| Crystal | Case | Functional | Remark | Result |
|---|---|---|---|---|
| N/Ti-terminated TiN(100) with adsorbed Ti(NH2)Br2 | - | rev-vdW-DF2 | this method missed its lab check | ΔEf [Ti(s), HBr(g), NH3(g), H2(g) reference] -5.36 eV |
| O interstitial in amorphous In-Zn-O (In:Zn = 2:1) | at a site where it rests at charge 0 as a peroxide ion, with O bonded to In at 2.18 Å, In at 2.28 Å, In at 2.38 Å, In at 2.59 Å, and O bonded to In at 2.23 Å, In at 2.33 Å, In at 2.49 Å, Fermi level at the conduction band minimum, against ½O2 | HISS | a learned potential made the glass; not checked against measurements, and a related check on crystals missed; a single hole may be bound too weakly; one site in one model; a lower form of another sort isn't counted | E_form, charge state -1 0.38 eV |
| interstitial F in amorphous In-Zn oxide (In:Zn = 1:3) | at a site where it rests at charge -1 as a fluoride ion, with F bonded to Zn at 2.05 Å, Zn at 2.05 Å, In at 2.19 Å, Fermi level at the conduction band minimum, against ½F2 | DD-PBE0 | a learned potential made the glass; not checked against measurements; one site in one model | E_form, charge state -1 -2.87 eV |
| RuCl2(CO)/Ru(0001) adsorption system | - | rev-vdW-DF2 | this method missed its lab check; some starts fell apart, so it may be short-lived | ΔE_form, energy zero set by solid Ru and CH4, H2O, HCl and H2 gases -0.58 eV |
| AlH(MeCp) adsorbed on Al/Sc-terminated Al3Sc(111) | - | rev-vdW-DF2 | this method missed its lab check | formation energy relative to Al(s), CH4(g) and H2(g) 5.07 eV |
| CNH2 adsorbed on the (110) facet of Mo5Si3 with Si as the terminating layer | - | RPBE//rev-vdW-DF2 | the same calculation in rev-vdW-DF2 missed its lab check | reaction energy to form it from the gases CH4, NH3 and H2 1.46 eV |
| SiH3SiH adsorbed on the (111) facet of CoSi2 with Si as the terminating layer | - | rev-vdW-DF2 | this method missed its lab check | formation energy ΔEf with respect to gaseous SiH4 and H2 -0.91 eV |
| one added water molecule (whole or as two hydroxyls) in amorphous In-Ga-Zn oxide (In:Ga:Zn = 1:1:2) | at a site beside a void where it rests at charge 0 as two hydroxyls, with O bonded to Ga at 1.86 Å, In at 2.21 Å, and O bonded to Zn at 1.96 Å, Zn at 2.11 Å, In at 2.22 Å, Fermi level at the conduction band minimum, against water vapour | HSE06 | a learned potential made the glass; not checked against measurements, and a related check on crystals missed; without dispersion; one site in one model | E_form, charge state 0 -0.92 eV |
| substitutional nitrogen impurity (N_O) in amorphous In-Ga-Zn-O of composition In:Ga:Zn = 2:3:1 | O site with Ga–O = 1.98 Å and In–O = 2.14, 2.20, 2.28 Å before defect formation, EF = E_CBM, chemical potentials from ½N2 and ½O2 | HSE06 (relaxed in HSE06) | a learned potential made the glass; not checked against measurements, and a related check on crystals missed; one site in one model | E_form, charge state +1 5.27 eV; E_form, charge state 0 5.02 eV; E_form, charge state -1 3.53 eV |
| Si-terminated IrSi(011) slab (axes b < a < c) carrying adsorbed PH | - | RPBE//rev-vdW-DF2 | the same calculation in rev-vdW-DF2 missed its lab check | formation energy ΔEf with respect to gaseous PH3 and H2 -0.81 eV |
| interstitial F in amorphous Ga2O3 | at a site where it rests at charge -1 as a fluoride ion, with F bonded to Ga at 1.97 Å, Ga at 2.26 Å, Ga at 2.32 Å, Fermi level at the conduction band minimum, against ½F2 | HSE06 | a learned potential made the glass; not checked against measurements; one site in one model | E_form, charge state -1 -3.32 eV |
| CH2C(O)CHC(CH2)O adsorbed on Mo(111) | - | optB88-vdW//rev-vdW-DF2 | the same calculation in rev-vdW-DF2 missed its lab check | reaction energy to form it from the gases CH4, H2O and H2 2.57 eV |
| substitutional nitrogen impurity (N_O) in amorphous In-Ga-Zn-O of composition In:Ga:Zn = 4:2:3 | O site with Zn–O = 2.08 Å and In–O = 2.11, 2.18, 2.21 Å before defect formation, EF = E_CBM, chemical potentials from ½N2 and ½O2 | DD-PBE0 | a learned potential made the glass; not checked against measurements, and a related check on crystals missed; a single hole may be bound too weakly; one site in one model | E_form, charge state 0 4.98 eV |
| amorphous indium gallium oxide (2:1 In:Ga) with one O replaced by F | in place of an O atom that was bonded to Ga at 1.87 and 1.92 Å and In at 2.24 Å, Fermi level at the bottom of the conduction band, with 1/2 F2 and 1/2 O2 as references | r2SCAN | a learned potential made the glass; not checked against measurements; one site in one model; may include the glass's own relaxation | E_form, charge state +1 -1.65 eV |
| surface-bound SiFCH3 on silicon-terminated C54-TiSi2(111) | - | RPBE//rev-vdW-DF2 | the same calculation in rev-vdW-DF2 missed its lab check | reaction energy of formation from gaseous CH4, SiH4, HF and H2 -0.67 eV |
| interstitial Cl in amorphous InGaZnO4 of low density (4.75 g/cm³) | at a site where it rests at charge -1 as a chloride ion, with Cl bonded to Zn at 2.28 Å, In at 2.83 Å, In at 2.98 Å, Fermi level at the conduction band minimum, against ½Cl2 | HISS | a learned potential made the glass; not checked against measurements; one site in one model | E_form, charge state -1 -2.34 eV |
| substitutional chlorine impurity (Cl_O) in amorphous In-Ga-Zn-O of composition In:Ga:Zn = 1:1:4 | O site, d(O–Zn) = 1.97, 1.97 Å and d(O–In) = 2.08, 2.48 Å in the defect-free cell, EF = E_CBM, chemical potentials from ½Cl2 and ½O2 | DD-PBE0 | a learned potential made the glass; not checked against measurements; one site in one model; includes a lasting rearrangement of the glass | E_form, charge state +1 1.46 eV; E_form, charge state -1 2.74 eV |
| amorphous gallium zinc oxide (1:2 Ga:Zn) with one O replaced by F | n-type limit (EF at the CBM), ½F2 and ½O2 reservoirs, O site with pre-defect bonds to Zn of 1.90, 1.92, 1.95 and 2.04 Å | DD-PBE0 | a learned potential made the glass; not checked against measurements; one site in one model; the ion has left its site, so it's more like an interstitial near a neutral vacancy | E_form, charge state -1 -0.45 eV |
| peroxo species hosting self-trapped holes (charge state +2) in amorphous In-Ga-Zn-O (cation composition 5:1:3) | on atoms within a few Å of an O site at the top of the valence band, originally bonded to Zn at 1.98 Å, Ga at 1.99 Å, Zn at 2.16 Å, In at 2.16 Å, Fermi level at the conduction band minimum, against the perfect film | HSE06 | a learned potential made the glass; not checked against measurements, and a related check on crystals missed; one site in one model | E_form, charge state +2 2.39 eV |
| Si/Ti-terminated Ti5Si3(0001) with adsorbed OH | - | optB88-vdW//rev-vdW-DF2 | the same calculation in rev-vdW-DF2 missed its lab check; the program warned about an electronic state | formation energy ΔEf with respect to gaseous H2O and H2 -2.41 eV |
| SiH2CH3 adsorbed on the (10-12) facet of TaSi2 with Si as the terminating layer | - | r²SCAN+rVV10//rev-vdW-DF2 | the same calculation in rev-vdW-DF2 missed its lab check | reaction energy to form it from the gases CH4, SiH4 and H2 -0.90 eV |
| a vacancy of Ni in amorphous Ni50Ta50 | mean over sites | RPBE on r²SCAN geometries | not checked against measurements; a learned potential made the glass; only 2 sites gave a value; sites were chosen for an easy hop of the host's atom | vacancy formation energy relative to bulk Ni 1.18 eV |
| CCHCHCHCC adsorbed on the (110) facet of Al3Ti with Al as the terminating layer | - | optB88-vdW//rev-vdW-DF2 | the same calculation in rev-vdW-DF2 missed its lab check | formation energy ΔEf with respect to gaseous CH4 and H2 8.00 eV |
| C2 adsorbed on Si-terminated TiSi(210) (axes b < c < a) | - | RPBE//rev-vdW-DF2 | the same calculation in rev-vdW-DF2 missed its lab check | formation energy ΔEf with respect to gaseous CH4 and H2 4.18 eV |